First-principles data

With r2SCAN+rVV10, we obtain for a film of trigonal TiSe2 (0001) on loellingite FeAs2 (001) (remark: this method failed a lab check: work of separation) a work of separation of 0.982 J/m².